With r2SCAN+rVV10, we obtain for a 180° ferroelectric domain wall lying in the (101̄0) plane of wurtzite Al₀.₃₃₃Sc₀.₃₃₃Ga₀.₃₃₃N (zigzag inversion domain wall IDB*, one random distribution of the alloying elements, 216 sites in the model) a single-domain lattice constant a of 3.274 Å and a cell length c (monodomain) of 5.120 Å. Calculations on the isolated neutral Pd–W diatomic system (lowest electronic state found, classical scattering, repulsive part of the potential, vs. center-of-mass energy) with scalar-relativistic CCSD(T) (remark: not checked against measurements) yield a momentum-transport cross section for collisions at 100 eV of 4.89 Å², a momentum-transport cross section for collisions at 300 eV of 3.29 Å², a momentum-transport cross section for collisions at 1000 eV of 1.97 Å² and a momentum-transport cross section for collisions at 3000 eV of 1.12 Å². With ωB97M-V//ωB97X-D3(BJ), we obtain for the gas-phase dissociative ionization e⁻ + B(OEt)3 → B(OEt)2 + OEt⁺ (rearranged) + 2 e⁻ (remark: not checked against measurements) a thermodynamic threshold energy at 0 K of 12.08 eV. With RPBE, we obtain for near-interface regular Si-Si bond in Si₄O₅N₂ on Si(001) (1.0 Å into the Si from interface 1, total charge 0, reaction: Si-Si + H2 → Si-H + H-Si) (remark: one path at one site in one model; not checked against measurements) an activation energy of the forward reaction of 2.21 eV, a reverse reaction barrier of 1.55 eV and a reaction energy (negative = exothermic) of 0.66 eV. With RPBE//r2SCAN+rVV10, we obtain for the reaction Hf(HCOO)2* + 2 F* → Hf vacancy + HfF2(HCOO)2(g) at a top Hf atom (originally bonded to 6 F) on HfF4(100) (1.52 nm² cell) (remark: not checked against measurements) an E_des of the etch product of 0.92 eV. Calculations on an yttrium atom occupying a carbon lattice site in 4H-SiC (site 2a, first shell 4 × Si at 1.89 Å on average, μi = μi(elemental)) with HSE06 (remark: an unsure finite-size correction; a hybrid suits this metal reservoir poorly; not checked against measurements) yield a formation energy in the +5 charge state with the Fermi level at the valence band maximum of 4.45 eV. With LDA, we obtain for polar o-HfO₂ with 6.25% of the cations replaced by Er and 1.56% of the O sites left vacant as compensation (no applied stress, one quasirandom Hf₃₀Er₂O₆₃ supercell, single-domain homogeneous reversal, Pbcm-mediated, O crossing from one side of the cation planes to the other) (remark: the same calculation in r2SCAN+rVV10 missed its lab check; real films switch at far lower fields) a forward-switching intrinsic Ec, from the steepest gradient of the energy–polarization path of 19.6 MV/cm and an intrinsic coercive field from the maximum slope of the switching path, backward of 18.7 MV/cm. With DD-r2SCAN + one-dimensional multiphonon theory with HSE06 coupling, we obtain for K on Zn's site in wurtzite ZnO (P63mc) (net spin 1 μB at charge 0 and 0 μB at charge -1) (remark: such values missed their lab check badly, and real capture can be far faster) a σn(T = 300 K) for direct multiphonon capture of an electron at a defect of charge 0 of 2.2e-21 cm².